{"compound": "ordered AlP0.5As0.5", "space_group": "Cm", "system": "in the Ga2PAs lattice", "method": "r²SCAN", "directionally averaged hole effective mass (harmonic mean) [mₑ]": 0.312}
{"compound": "ZrSSe", "system": "two-dimensional structure", "method": "r²SCAN", "directionally averaged hole effective mass (harmonic mean) [mₑ]": 0.234}
{"compound": "ordered In0.25Ga0.75Se", "space_group": "P3m1", "method": "PBEsol+D3", "directionally averaged hole effective mass (harmonic mean) [mₑ]": 0.154}
{"compound": "CuAlCl4", "space_group": "P2/m", "system": "-1.2% uniaxial strain along [100]", "method": "LDA", "remark": "doubtful", "directionally averaged hole effective mass (harmonic mean) [mₑ]": 4.221}
{"compound": "YSc2GaN4", "space_group": "I4/mmm", "method": "r²SCAN+SOC", "directionally averaged hole effective mass (harmonic mean) [mₑ]": 0.472}
{"compound": "Cs4WTeO6", "space_group": "P3", "system": "[1-100], [11-20] shear strain component = +6.75%", "method": "GGA-PBE", "remark": "doubtful", "directionally averaged hole effective mass (harmonic mean) [mₑ]": 1.279}
{"compound": "PbGaAlTe4", "space_group": "I222", "method": "GGA-PBE", "remark": "doubtful", "directionally averaged hole effective mass (harmonic mean) [mₑ]": 0.331}
{"compound": "YScAlN3", "space_group": "P3m1", "method": "LDA", "remark": "doubtful: the gap is so narrow that the bands may be inverted", "directionally averaged hole effective mass (harmonic mean) [mₑ]": 0.425}
{"compound": "K2AgTaS4", "space_group": "Fddd", "method": "r²SCAN+rVV10", "directionally averaged hole effective mass (harmonic mean) [mₑ]": 1.382}
{"compound": "ordered Mg0.5Zn0.5SiN2", "space_group": "Pc", "system": "at p = 5 GPa", "method": "GGA-PBEsol", "directionally averaged hole effective mass (harmonic mean) [mₑ]": 1.117}
{"compound": "RbAgO", "space_group": "I4/mmm", "system": "-1.5% biaxial strain in (001), no Poisson relaxation", "method": "GGA-PBEsol", "remark": "doubtful", "directionally averaged hole effective mass (harmonic mean) [mₑ]": 3.381}
{"compound": "Tl3AsS3", "space_group": "R3m", "method": "GLLB-SC", "directionally averaged hole effective mass (harmonic mean) [mₑ]": 0.466}
{"compound": "ZnSnO3 (zinc metastannate)", "space_group": "R32", "system": "-3.6% biaxial strain parallel to (0001)", "method": "GGA-PBE", "directionally averaged hole effective mass (harmonic mean) [mₑ]": 1.509, "average in-plane stress (σ_xx + σ_yy)/2 (tensile > 0) [GPa]": -11.93}
{"compound": "Ga7BP8", "space_group": "Pm", "method": "GGA-PBEsol", "directionally averaged hole effective mass (harmonic mean) [mₑ]": 0.276, "Hill shear modulus [GPa]": 58.26, "polycrystalline Young's modulus (Hill) [GPa]": 144.2, "Voigt-Reuss-Hill Poisson ratio ν_VRH": 0.237, "Vickers hardness H_V from an empirical formula [GPa]": 8.797}
{"compound": "ordered W0.5Mo0.5Te2", "system": "two-dimensional structure", "method": "GGA-PBE", "directionally averaged hole effective mass (harmonic mean) [mₑ]": 0.534}
{"compound": "ordered W0.5Mo0.5SSe", "space_group": "P3m1", "system": "ε_[11-20] = -1%, uniaxial", "method": "PBE+D3(BJ)", "directionally averaged hole effective mass (harmonic mean) [mₑ]": 0.778, "strain energy [meV/atom]": 1.294, "σ (uniaxial, tension positive) [GPa]": -2.158}